DFT results

[PBEsol] Hg2MnPN4 (space group Fmm2): net magnetic moment μ = 0.00 Bohr magnetons per atom
[HSE06] weberite-type NbLa3O7 (space group Pnma): calculated direct gap Eg,dir = 4.484 eV